DFT results

H-covered Ge(110) with one adatom bound to each topmost Ge, etch step (*Ge)(*GeH)2GeH + HBr(g) → (*Ge)(*GeH)2GeBr + H2(g) (HBr replacing H), periodic slab with a lateral area of 1.36 nm²; HSE06-D3(BJ)//r2SCAN+rVV10 (remark: r2SCAN+rVV10 missed its lab check on barriers); Ea (from the adsorbed state) 1.20 eV; TS energy relative to isolated reactants 0.99 eV; backward barrier from the surface-bound products 1.35 eV
reaction Ti(CH3)2(Cp)* → Ti(CH3)(Cp)* + CH3* on Al-terminated Al3Ti(110); r2SCAN+rVV10//rev-vdW-DF2 (remark: this method puts whole depositions too far uphill; may include the slab's own magnetism); reaction energy at infinite separation of the adsorbed species 0.11 eV
the gas-phase dissociation RhCp(CNMe)⁺ → RhCp + CNMe⁺, CNMe: methyl isocyanide; ωB97M-V//ωB97X-D3(BJ) (remark: not checked against measurements); dissociation energy at 0 K 7.32 eV
HfZrO4 (Pc), Pt on Hf's site, net spin 0 μB at charge -2 and 1 μB at charge -3, in a metastable form at charge -3; r2SCAN meta-GGA (remark: one charge is never the lowest (negative U); such values missed their lab check); energy released on relaxing charge state -2 from the equilibrium geometry of charge state -3 to its own 1.36 eV; Huang–Rhys factor in charge state -2, starting from the geometry of charge state -3 28; effective phonon energy ħΩ in charge state -2, along the -2/-3 configuration coordinate 44 meV; effective phonon energy ħΩ in charge state -3, along the -2/-3 configuration coordinate 36 meV